Computed values

formula & case & method & remark & Zn 2p3/2 CLS relative to the substrate component [eV] \\
\hline
bare wurtzite ZnO(10-10) & surface Zn atom (bonded to 3 O, and to O of the adsorbate; level with the adsorbate-free surface's top heavy atom; Zn-O 1.93 to 2.07 Å, Zn-adsorbate O 1.94 Å) beside reacted HCOOH (split into CHO2 (on Zn) and H (on O)), coverage 0.75 per nm² & PBEsol ΔSCF on r²SCAN+rVV10 geometries & other products may be lower & 0.64 \\